First-principles data

Compound; Space group; Case; Theory; Remark; Surface energy [J/m²]
BaAuBiSe3(010) surface; P21/m; 4.2 Å thick film; WC; doubtful: it includes the strain energy of another functional's geometry; 0.51
WRh3; Pm-3m; (111) surface, 11.0 Å film; PBEsol; -; 2.55
PbMn2O6(11-20) surface; P-31m; 4.9 Å thick film; PBEsol; not the ground state; 0.74
BaMg2FeH8(10-10) surface; P-3m1; 3.9 Å thick film; HSE06; -; 0.48
Ga2PAs(010) surface; P21/m; 17.6 Å thick film; WC; -; 0.80
CaPd4In2(100) surface; P42/mnm; 3.9 Å thick film; r2SCAN; -; 1.25
Zr2TaC2N; P3m1; (11-20) surface, 4.8 Å film; HSE06; doubtful: it includes the strain energy of another functional's geometry; 3.35
NaGaAs(001) surface; C2/m; 14.2 Å thick film; rVV10; doubtful: it includes the strain energy of another functional's geometry; 0.33
Pb2SnS3(100) surface; Imm2; 8.3 Å thick film; PBEsol; -; 0.30
AuAg8(110) surface; I4/mmm; 12.2 Å thick film; HSE06; doubtful: it includes the strain energy of another functional's geometry; 0.88
Ti2MoAl(110) surface; P4/mmm; 9.1 Å thick film; HSEsol+SOC; doubtful: it includes the strain energy of another functional's geometry; 2.51
Ti3WAl2C2(11-20) surface; P3m1; 4.5 Å thick film; r2SCAN; -; 2.66
MnCoNi2(100) surface; I4/mmm; 3.5 Å thick film; r2SCAN; doubtful: it includes the strain energy of another functional's geometry; 2.03
Y5SnS4(001) surface; I4/m; 11.2 Å thick film; MACE-MPA-0 (machine-learned potential); -; 0.50
Ag9Cu(110) surface; Pmmm; 9.3 Å thick film; EAM (force field); -; 0.86
In3AsS3(010) surface; Cm; 4.0 Å thick film; HSE06; -; 0.29
RuAgO4(010) surface; P-1; 14.4 Å thick film; PBEsol; -; 0.35
Ta4In; C2/m; (100) surface, 6.8 Å film; PET-MAD-S 1.6 (machine-learned potential); doubtful: the cells may differ in a second way, such as a distortion that only some of them made, so their differences needn't come from the stated change; 3.63
CoPtCuAl5; P4mm; (110) surface, 4.0 Å film; MACE-MPA-0 (machine-learned potential); -; 1.25
LaRuIn4(001) surface; Pmma; 7.4 Å thick film; PET-OMat-S (machine-learned potential); -; 0.76
GaAl4N5(100) surface; I-4; 10.4 Å thick film; rev-vdW-DF2; doubtful: it includes the strain energy of another functional's geometry; 4.22
Cd5S2Se3(11-20) surface; R3m; 4.2 Å thick film; PET-MAD-S 1.6+D3(BJ) (machine-learned potential); -; 0.44
FeSbSe(010) surface; P21/c; 9.0 Å thick film; WC; doubtful: it includes the strain energy of another functional's geometry; 1.19
ScAu4(001) surface; I4/m; 4.0 Å thick film; HSE03; doubtful: it includes the strain energy of another functional's geometry; 1.30
Mg2B(100) surface; C2/m; 10.8 Å thick film; HSE06; doubtful: it includes the strain energy of another functional's geometry; 1.13
Pd2Ag2Al(110) surface; I4/mmm; 4.1 Å thick film; HSEsol; doubtful: it includes the strain energy of another functional's geometry; 1.38
InAlBP3(11-20) surface; P3m1; 3.7 Å thick film; LDA; doubtful: it includes the strain energy of another functional's geometry; 0.51
Nb5IrRh4; P4/mmm; (110) surface, 4.0 Å film; SevenNet-0 (machine-learned potential); -; 1.69
α-HGaO2; Pnma; (010) surface, 4.5 Å film; SevenNet-0 (machine-learned potential); -; 0.98
Mn2Ni4Zn3(110) surface; C2/m; 9.9 Å thick film; HSE06; doubtful: it includes the strain energy of another functional's geometry; 1.58
HfRhNiZn(100) surface; I-4m2; 8.1 Å thick film; PBEsol; -; 2.15
Rh2Pd3(10-11) surface; R-3m; 9.4 Å thick film; r2SCAN; -; 2.03